At the rev-vdW-DF2 level, O at the coincidence interface of Cu(111) with two sheets of 2H-MoS2 (one solute atom per 1.04 nm², matched at 19:12 surface cells, rotated by 6.6°, MoS2 strained by -0.2% and -0.2%) (remark: the same calculation in r2SCAN missed its lab check; an idealized interface, with no sites tried inside the MoS2; includes a transfer of charge that parted faces wouldn't have) shows a change in Griffith work of interfacial separation per solute atom (Rice-Wang, negative if embrittling), solute on the MoS$_{2}$ fracture surface of 0.17 eV.
According to rev-vdW-DF2, ZrCp(NMe2)3 adsorbed on bare θ-TaN(0001), ending in Ta (coverage 1.12 per nm², intact) (remark: partly dissociated, with a bond stretched by over 18%; the surface is metastable, as it has a lower form; at best metastable, as a reacted form is lower in r2SCAN+rVV10) has a shortest interfacial C-Ta bond, adsorbate C to substrate Ta of 2.10 Å.
At the r2SCAN+rVV10 level, a C atom (in C2H6In; bonded to 3 H and In; one of 2 alike) of the adsorbed product of the step InMe3 → InMe2* + Me* on clean (0001) surface of cobalt (coverage 1.19 per nm²) (remark: the product may have lower forms) shows a C–H bond length of 1.09 Å, a C–In bond length of 2.18 Å and a height above the topmost non-hydrogen atom of the adsorbate-free surface of 3.5 Å.
According to G0W0 from r2SCAN + r2SCAN relaxation energies, a Cr$_{\mathrm{Pb}}$ center in orthorhombic PbZrO$_{3}$ (on the 4g site with 4 O neighbours at a mean 2.50 Å) (remark: less sure for a partly filled d or f shell; a charge may not be stable; the carriers may be the host's own; the host's gap is unsure; not converged with the cell's size; not checked against measurements) has a (4+/3+) thermodynamic transition level above the valence band edge of 0.15 eV.
At the transition-state theory on rev-vdW-DF2//r2SCAN+rVV10 level, the reaction O-SiHCl2* + H2O → O-SiCl2(OH)* + H2 (co-reactant's ligand exchange; following O-H* + SiHCl3 → O-SiHCl2* + HCl; the grafted Si is bonded to one O of the surface) on α-cristobalite SiO$_{2}$(101) surface with 4.9 single silanol groups/nm² (1.63 nm² cell) (remark: r2SCAN+rVV10 missed its lab check on barriers) shows a log_10 r for barrier crossing from the gas phase (r in s⁻¹ per unoccupied site, p = 1 Torr, T = 100 °C) of -6.8, a log_10 r for barrier crossing from the gas phase (r in s⁻¹ per unoccupied site, p = 1 Torr, T = 200 °C) of -5.3, a log_10 r for barrier crossing from the gas phase (r in s⁻¹ per unoccupied site, p = 1 Torr, T = 300 °C) of -4.3, a log_10 r for barrier crossing from the gas phase (r in s⁻¹ per unoccupied site, p = 1 Torr, T = 400 °C) of -3.6, a decadic logarithm of the unimolecular rate constant (s⁻¹) for reaction of the adsorbed complex at 100 °C of -4.3 and a decadic logarithm of the unimolecular rate constant (s⁻¹) for reaction of the adsorbed complex at 200 °C of -1.1.
According to r2SCAN, Si diffusion along the fcc Al Σ3[1-10](112) STGB (remark: this method missed its lab check) has a Q along [1-10] (formation + migration) of 0.86 eV, a Q along [11-1] (formation + migration) of 1.14 eV, a minimum activation energy over directions, referenced to bulk diffusion of -0.49 eV and an E$_{a}$,gb(min) − E$_{a}$,bulk + ΔE$_{seg}$ of -0.70 eV.
At the HSE06 level, Al-on-Si substitution near the SiO$_{2}$/polar Al$_{0.25}$Ga$_{0.75}$N interfaces (2.4 Å into the amorphous SiO2 from interface 1, the metal face, (0001), of Al0.25Ga0.75N against SiO2, at a site bonded to 4 O) (remark: one site in one model; involves a charge at which the stack's own anions bond to each other; this method missed its lab check) shows a (+1/0) charge transition level above the VBM of Al$_{0.25}$Ga$_{0.75}$N of 0.09 eV, a CTL (+1/0) depth below the Al$_{0.25}$Ga$_{0.75}$N CBM of 3.63 eV, an E$_{t}$ − E$_{v}$ (+1/0), a-SiO$_{2}$ of 1.09 eV and a (+1/0) charge transition level below the CBM of amorphous SiO$_{2}$ of 6.38 eV.
According to DD-RSH-CAM, an Ar$_{\mathrm{i}}$ center in cubic Sc$_{2}$O$_{3}$ (remark: the carriers may be the host's own; a lower state may be missing; the guest may have taken a host atom's site; this method missed its lab check) has a highest stable defect charge state of 2 e.
According to r2SCAN with half a core hole, an O atom (neighbours Ga at 1.89 Å (which has 4 O), Ga at 1.90 Å (4 O), Ga at 2.02 Å (4 O); 1.98 Å from the defect) at an O vacancy (charge 0; the missing O was bonded to 3 Ga; nearest metals Ga at 1.5 Å, Ga at 1.7 Å, Ga at 1.9 Å, Ga at 3.6 Å and Ga at 3.6 Å) in In-Ga-O in the amorphous phase (In:Ga at. ratio 1:5) (1 eV broadening, energy scale calibrated to ZnO's measured peak) (remark: such values missed their lab check; a learned potential made the glass) has an O K-edge XANES peak energy (peak 5 of 5) of 541.6 eV.
According to r2SCAN on r2SCAN+rVV10 geometries, a surface Si atom (bonded to 3 Si, and to C of the adsorbate; 1.9 Å below the adsorbate-free surface's top heavy atom) beside reacted C2H4 (turned into C3H7 (with CH3 from the slab, on Si)) on (111)-oriented silicon with its outermost atoms capped 1:1 by CH$_{3}$ (coverage 0.87 per nm²) (remark: other products may be lower) has a net Bader charge of the silicon atom in the ground state of 0.74 e and a Bader charge of Si with the core hole (hole charge included) of -0.79 e.
According to PBEsol on HSE06 geometries, F on O's site next to Zr on Al's site in alpha-Al2O3 [R-3c] (charge +1, spin 1/2, about C1 symmetry, nucleus: Zr with 5 O at 1.99 to 2.16 Å and 1 F at 2.12 Å, part of the defect and with the most spin) has a Voronoi atomic spin population ρ of 0.633 electrons.
According to CCSD(T)//ωB97X-D3(BJ), the gas-phase dissociation CoCl2(SMe2) → CoCl(SMe2) + Cl (remark: not checked against measurements) has a D_0 of 3.63 eV.
At the PBEsol on HSE06 geometries level, a Si$_{\mathrm{C}}$ center in zincblende SiC (3C polytype, charge +1, spin 1/2, about Cs symmetry, nucleus: Si with 3 C at 1.85 Å and 1 Si at 2.24 Å, 2.24 Å from the atom with the most spin) shows a Voronoi atomic spin population ρ of 0.106 electrons.
According to HSE06//r2SCAN+rVV10, initially unpassivated In$_{0.5}$Ga$_{0.5}$As(110) with chlorine adsorbed to an areal density of 4.1 atoms/nm² (1.46 nm² cell) (remark: a rebuilt layer, which a real surface needn't reach; r2SCAN+rVV10 missed its lab check on level shifts; the alloy is an ordered stand-in) has an energy of the highest occupied electronic state in the slab's upper half, with the vacuum level at zero of -6.61 eV and a lowest unoccupied state in the upper half of the slab, referenced to the vacuum level of -4.82 eV.
According to rev-vdW-DF2, CH$_{3}$C(O)CHC(CH$_{2}$)O adsorbed on Al/Cu-terminated η2-CuAl(001) (axes b < c < a) (remark: this method missed its lab check) has a formation energy relative to CH$_{4}$(g), H$_{2}$O(g) and H$_{2}$(g) of 2.71 eV.
According to HSE06 + one-dimensional multiphonon theory, a Tc$_{\mathrm{Si}}$ center in beta-Si$_{3}$N$_{4}$ (net spin 1 μB at charge +2 and 2 μB at charge +1) (remark: depends on where the coupling is taken; such values missed their lab check badly, and real capture can be far faster) has a hole capture cross-section σ$_{p}$ at room temperature via direct multiphonon emission, defect charge q = +1 before capture of 9.2e-23 cm², a hole capture cross-section σ$_{p}$ at 150 K via direct multiphonon emission, defect charge q = +1 before capture of 4.7e-24 cm², a hole capture cross-section σ$_{p}$ at 450 K via direct multiphonon emission, defect charge q = +1 before capture of 4e-22 cm², a C$_{p}$ (300 K, direct multiphonon capture, defect charge q = +1 before capture) of 1.1e-15 cm³/s and an activation energy of the hole capture cross section near 300 K for charge state +1 of 0.10 eV.